{"compound": "(0001)-oriented MoPb₂ surface", "space_group": "#180", "system": "12.6 Å film", "method": "GGA-PBE", "remark": "doubtful: it includes the strain energy of another functional's geometry", "surface energy [J/m2]": 0.53}
{"compound": "LiHgP", "space_group": "R3m", "system": "neutral Li vacancy, under +3% of biaxial strain in the (111) plane, 24-atom cell, from the pure elements", "method": "PBE+D3(BJ)", "remark": "doubtful", "formation energy [eV]": 1.90}
{"compound": "CdSnAs2", "space_group": "R-3m", "system": "neutral As-on-Sn antisite, 28-atom cell", "method": "GGA-PBEsol", "density of states within about 0.4 eV of the Fermi level [states/eV per atom]": 0.508}
{"compound": "MnFeGe2", "space_group": "P21", "system": "(100) surface, 4.6 Å film", "method": "GGA-PBE", "work function [eV]": 4.57}
{"compound": "MnNiTi₂O₆", "space_group": "#146", "system": "Cu replacing Ni, 1 in 4", "method": "GGA-PBE", "net spin moment of the cell [μB]": 13, "largest spin moment on one atom [μB]": 3.738}
{"compound": "(110)-oriented zircon-type hafnium orthosilicate surface", "system": "7.0 Å film", "method": "HSE06@PBE", "electron affinity [eV]": 3.14}
{"compound": "(101̄0)-oriented HfTa₂C₃ surface", "space_group": "#164", "system": "5.5 Å film", "method": "GGA-PBEsol", "mean distance to the nearest neighbour [Å]": 2.037, "distance between the film's outermost nuclei [Å]": 4.310, "shortest distance between two atoms [Å]": 1.983}
{"compound": "(010)-oriented CoPdAs surface", "space_group": "#62", "system": "5.5 Å film", "method": "GGA-PBEsol", "remark": "doubtful: it includes the strain energy of another functional's geometry", "surface energy [J/m2]": 1.64}
{"compound": "tantalum mononitride", "space_group": "#189", "experimental value": "a = 5.191, c = 2.906 Å (ε, hexagonal), density = 14.1 g/cm³ (hexagonal, directly measured, not X-ray density)", "method": "GGA-PBEsol", "lattice constant a [Å]": 5.183, "lattice constant c [Å]": 2.899, "density [g/cm³]": 14.40, "mean distance to the nearest neighbour [Å]": 2.078, "shortest distance between two atoms [Å]": 2.039}
{"compound": "Bi₂Se", "space_group": "#164", "method": "GGA-PBEsol", "lattice constant a [Å]": 4.179, "lattice constant c [Å]": 23.89}
{"compound": "HfSnO4", "space_group": "I41/amd", "method": "GGA-PBE", "volume [Å³/atom]": 13.3}
{"compound": "Li2SiO3", "space_group": "Cmc21", "system": "(110) surface, 13.7 Å film", "method": "GGA-PBE", "remark": "doubtful: it includes the strain energy of another functional's geometry", "surface energy [J/m2]": 1.50}
{"compound": "Si5C3Ge2", "space_group": "I-4m2", "method": "r²SCAN", "formation energy [eV/atom]": 0.21}
{"compound": "InB₂AlP₄", "space_group": "#38", "method": "r²SCAN", "calculated widest gap near the Fermi level [eV]": 0.661, "calculated gap between filled and empty levels [eV]": 0.661}
{"compound": "K₄PtGeF₁₂", "space_group": "#164", "system": "neutral F self-interstitial, 36-atom cell", "method": "GGA-PBEsol", "largest shift of a host atom [Å]": 1.252}
{"compound": "AgFeAs", "space_group": "#129", "system": "Mn replacing Fe, 12.5% Mn", "method": "GGA-PBEsol", "remark": "doubtful", "lattice constant a [Å]": 3.836, "lattice constant c [Å]": 6.047, "mean distance from the doped site to its 4 nearest neighbours [Å]": 2.388, "change in volume per atom [%]": 0.594}